Mg₂Zn₂S₃Te in R3m, +0.75% biaxial strain in the (0001) plane by HSE06 → minimum optical phonon frequency ω_min at the Γ point (imaginary modes negative) 35.99 1/cm